First-principles data

At the HSE06+BSE level, CH₈N₄O₄Te (P1̄) shows a ground-state direct-exciton binding energy of 2.029 eV and an optical gap (lowest bright exciton) of 3.368 eV.
According to HSE06+BSE, UMgBa₂O₆ (Fm3̄m) (+2% (111) biaxial strain) (remark: doubtful) has a ground-state direct-exciton binding energy of 1.629 eV.
According to HSE06+BSE, AsOF (P2₁) has a ground-state direct-exciton binding energy of 1.209 eV, an optical gap (lowest bright exciton) of 4.415 eV and a refractive index n at 589 nm with electron-hole interaction of 1.957.
At the HSE06+BSE level, SnSiO₄ (P321) shows a ground-state direct-exciton binding energy of 1.328 eV, an optical gap (lowest bright exciton) of 2.776 eV and a refractive index n at 589 nm with electron-hole interaction of 1.678.